Simulation summary

| Crystal | Symmetry | System | Method | Result |
|---|---|---|---|---|
| orthorhombic ordered Mg0.5Zn0.5Se | Pmm2 | - | r2SCAN | volume 24.4 Å³/atom |
| Pb3Nb2TiO9 | P-3m1 | - | HISS | theoretical band gap 0.00 eV |
| La2Ir3GaSi4 | P-4m2 | at 6 GPa | r2SCAN | change in volume -3.598 % |
| Gd2Ni8AlGe | Immm | - | PBEsol | formation energy -0.52 eV/atom |